Simulation summary

methylated amorphous SiO2 (a model of SiOCH), with 2.8 Si-CH3 and 1.4 OH per nm², reaction O-H* + benzaldehyde → O-(benzaldehyde·H)*, 1.45 nm² cell, gas at 10 Pa | transition-state theory on r2SCAN+rVV10 (remark: this method missed its lab check on sticking probabilities; a lower, reacted state exists; one patch of a glass that a learned potential made; the slab may have a lower form) | Arrhenius activation energy of the reaction from the adsorbed state at 250 °C: 1.57 eV | log10 of the pre-exponential factor for the reaction from the adsorbed state in s⁻¹ at 250 °C: 12.2 | log10 of the rate constant from the adsorbed state in s⁻¹ at 250 °C: -3.0 | log10 of the rate constant of the reverse reaction in s⁻¹ at 250 °C: 0.7 | log10 of the one-way (forward) rate per site in s⁻¹ at 250 °C, with no reverse reaction: -9.2
Cu (111), bare, reaction Ru(tmm)(CO)3 → Ru(tmm)(CO)2* + CO* (Ru(tmm)(CO)3 = tricarbonyl(trimethylenemethane)ruthenium) at a full inhibitor layer of pivalic acid (bound by tBuCOOH → C5H9O2* + ½ H2; 3.4 per nm²), 1.48 nm² slab cell, gas phase at 10 Pa | transition-state theory on rev-vdW-DF2//r2SCAN+rVV10 (remark: not checked against measurements; an unconfirmed saddle; the inhibitors move aside, over an unknown barrier; with estimated vibrations) | Arrhenius activation energy of the reaction from the adsorbed state at 250 °C: 2.68 eV | log10 of the rate constant from the adsorbed state in s⁻¹ at 250 °C: -12.7 | log10 of the rate constant of the reverse reaction in s⁻¹ at 250 °C: 2.9 | log10 of the one-way (forward) rate per site in s⁻¹ at 250 °C, with no reverse reaction: -23.4
amorphous Si3N4 with 4.3×10¹⁴ cm⁻² NH2 and 4.3×10¹⁴ cm⁻² NH, reaction C6H5S* + H2 → PhSH + H* at a full inhibitor layer of benzenethiol (bound by PhSH + NH2* → C6H5S* + NH3; 3.4 per nm²), 1.16 nm² slab cell, gas phase at 10 Pa | transition-state theory on optB88-vdW//r2SCAN+rVV10 (remark: r2SCAN+rVV10 missed its lab check on layers' densities and losses; its edge-sharing tetrahedra may be unusually reactive; one patch of a glass that a learned potential made; the slab has a lower form) | Arrhenius activation energy of the reaction from the adsorbed state at 250 °C: 2.16 eV | log10 of the rate constant from the adsorbed state in s⁻¹ at 250 °C: -10.3 | log10 of the rate constant of the reverse reaction in s⁻¹ at 250 °C: -5.2 | k_B T² d ln k_des/dT for the gaseous product at 250 °C: 0.84 eV | log10 of the rate coefficient for desorption of the gaseous product in s⁻¹ at 250 °C: 8.7 | log10 of the reactive sticking probability at 250 °C: -22.9
bare Ru(0001), reaction Si(OH)(OtBu)3 → C12H27O4Si* + H* (by O-H scission; Si(OH)(OtBu)3 = tris(tert-butoxy)(hydroxy)silane), 1.01 nm² cell, gas at 10 Pa | transition-state theory on optB88-vdW//r2SCAN+rVV10 (remark: r2SCAN+rVV10 missed its lab check on sticking probabilities; crowded by its periodic images; with estimated vibrations) | Arrhenius activation energy of the reaction from the adsorbed state at 250 °C: 0.40 eV | log10 of the rate constant from the adsorbed state in s⁻¹ at 250 °C: 8.2 | log10 of the rate constant of the reverse reaction in s⁻¹ at 250 °C: 1.8 | log10 of the reactive sticking probability at 250 °C: 0.0
amorphous Al2O3 with 7.2 OH per nm², reaction O-H* + Mo(MeCp)(CO)2(NO) → O-Mo(CO)2(NO)* + MeCpH (Mo(MeCp)(CO)2(NO) = dicarbonyl(methylcyclopentadienyl)(nitrosyl)molybdenum) at a full inhibitor layer of acetylacetone (enol) (bound by Hacac + OH* → C5H7O2* + H2O; 3.6 per nm²), less one molecule per cell,, 1.11 nm² cell, gas at 10 Pa | transition-state theory on optB88-vdW//r2SCAN+rVV10 (remark: not checked against measurements; one patch of a glass that a learned potential made; the slab has a lower form; with estimated vibrations) | Arrhenius activation energy of the reaction from the adsorbed state at 250 °C: 1.71 eV | log10 of the rate constant from the adsorbed state in s⁻¹ at 250 °C: -4.7 | log10 of the rate constant of the reverse reaction in s⁻¹ at 250 °C: 7.4 | log10 of the reactive sticking probability at 250 °C: -15.4
amorphous HfO2 with 6.7 OH/nm², reaction O-H* + Ru(EtCp)2 → O-Ru(EtCp)* + EtCpH (Ru(EtCp)2 = bis(ethylcyclopentadienyl)ruthenium) at a full inhibitor layer of butylphosphonic acid (bound by BuPO3H2 + OH* → PC4H10O3* + H2O; 3.3 per nm²), less one molecule per cell,, 1.19 nm² slab cell, gas phase at 10 Pa | transition-state theory on HSE06-D3(BJ)//r2SCAN+rVV10 (remark: not checked against measurements; an unconfirmed saddle; one patch of a glass that a learned potential made; with estimated vibrations) | Arrhenius activation energy of the reaction from the adsorbed state at 250 °C: 2.31 eV | log10 of the rate constant from the adsorbed state in s⁻¹ at 250 °C: -10.0 | log10 of the rate constant of the reverse reaction in s⁻¹ at 250 °C: 11.4 | log10 of the reactive sticking probability at 250 °C: -15.1
pristine TiN(100), reaction MoO2Cl2 → MoO2Cl2* (between the inhibitors) at a full inhibitor layer of acetylacetone (enol) (bound by Hacac → C5H7O2* + ½ H2; 3.4 per nm²), less one molecule per cell,, 1.78 nm² slab cell, gas phase at 10 Pa | transition-state theory on rev-vdW-DF2//r2SCAN+rVV10 (remark: not checked against measurements; from a constrained structure, not a true saddle; the adsorbed precursor is ionized, so this holds only at about one per cell; the top may be a constrained point on the way into the layer; with estimated vibrations) | Arrhenius activation energy of the reaction from the adsorbed state at 400 °C: 0.29 eV | log10 of the rate constant from the adsorbed state in s⁻¹ at 400 °C: 10.0
W (110), bare, reaction Ru(tmm)(CO)3 → C7H5O3Ru* + H* (by C-H scission; Ru(tmm)(CO)3 = tricarbonyl(trimethylenemethane)ruthenium), 1.13 nm² slab cell, gas phase at 10 Pa | transition-state theory on r2SCAN+rVV10 (remark: this method missed its lab check on sticking probabilities; the adsorbed molecule has a nearly broken bond) | Arrhenius activation energy of the reaction from the adsorbed state at 250 °C: 0.26 eV | log10 of the pre-exponential factor for the reaction from the adsorbed state in s⁻¹ at 250 °C: 13.5 | log10 of the rate constant from the adsorbed state in s⁻¹ at 250 °C: 11.0
bare Mo(110), reaction Mo(NMe2)4 → Mo(NMe2)3* + NMe2* (Mo(NMe2)4 = tetrakis(dimethylamido)molybdenum) at a full inhibitor layer of acetic acid (bound by AcOH → C2H3O* + O* + ½ H2; 3.9 per nm²), less one molecule per cell,, 1.54 nm² cell, gas at 10 Pa | transition-state theory on r2SCAN+rVV10 (remark: not checked against measurements; each molecule is taken to wait as the bound ion; the adsorbed precursor is ionized, so this holds only at about one per cell; with estimated vibrations) | Arrhenius activation energy of the reaction from the adsorbed state at 250 °C: 0.10 eV | log10 of the pre-exponential factor for the reaction from the adsorbed state in s⁻¹ at 250 °C: 9.4 | log10 of the rate constant from the adsorbed state in s⁻¹ at 250 °C: 8.4 | log10 of the one-way (forward) rate per site in s⁻¹ at 250 °C, with no reverse reaction: 4.1
Cu2O(100) with 5.6 bridging OH per nm² (a model of copper's native oxide), reaction O-H* + MoCp2H2 → O-MoH2(C5H5)* + CpH (with that O pulled off the surface; MoCp2H2 = bis(cyclopentadienyl)dihydridomolybdenum), 1.43 nm² cell, gas at 10 Pa | transition-state theory on HSE06-D3(BJ)//r2SCAN+rVV10 (remark: r2SCAN+rVV10 missed its lab check on sticking probabilities; its electronic state is in doubt; with estimated vibrations) | Arrhenius activation energy of the reaction from the adsorbed state at 250 °C: 2.18 eV | log10 of the rate constant from the adsorbed state in s⁻¹ at 250 °C: -8.9 | log10 of the reactive sticking probability at 250 °C: -15.7
amorphous Ta2O5 with 4.7 OH/nm², reaction O-H* + HfCl4 → O-HfCl3* + HCl at a full inhibitor layer of (dimethylamino)trimethylsilane (bound by SiMe3(NMe2) + H* → SiC3H9* + C2H7N; 3.9 per nm²), less one molecule per cell,, 1.27 nm² slab cell, gas phase at 10 Pa | transition-state theory on r2SCAN+rVV10 (remark: not checked against measurements; one patch of a glass that a learned potential made; the slab has a lower form; with estimated vibrations) | Arrhenius activation energy of the reaction from the adsorbed state at 250 °C: 0.99 eV | log10 of the pre-exponential factor for the reaction from the adsorbed state in s⁻¹ at 250 °C: 13.1 | log10 of the rate constant from the adsorbed state in s⁻¹ at 250 °C: 3.5 | log10 of the rate constant of the reverse reaction in s⁻¹ at 250 °C: 11.8 | log10 of the reactive sticking probability at 250 °C: -5.9